DFT results

3C-SiC, Pd atom occupying a C lattice site, +2 charge state, 1 × 10²⁰ defects per cm³, excluding phonon scattering by free carriers; r2SCAN + T-matrix and Boltzmann transport (remark: this method missed its lab check on dopants that give free carriers; the defect's scattering is probably a little low; may not be converged in the phonon mesh); LTC at room temperature with a 20 nm boundary MFP: 29.5 W/(m K); LTC at room temperature with a 100 nm boundary MFP: 66.2 W/(m K); LTC at room temperature with a 1000 nm boundary MFP: 114 W/(m K)